DFT results

At the LDA level, Ge5Si3 in R3m (+3% (0001) biaxial strain) shows a lattice parameter along the a axis of 4.035 Å, a c of 75.79 Å, a density ρ of 4.172 g cm⁻³, an average nearest-neighbor distance of 2.402 Å, a shortest Si–X distance (X in the first shell) of 2.351 Å and a distance from silicon to the furthest atom in its first coordination sphere of 2.443 Å.

According to PBE, KYF4 in R-3m ([0001], [1-100] shear strain component = +1.5%) has an average nearest-neighbor distance of 2.316 Å, a shortest F–X distance (X in the first shell) of 2.159 Å and a distance from fluorine to the furthest atom in its first coordination sphere of 2.498 Å.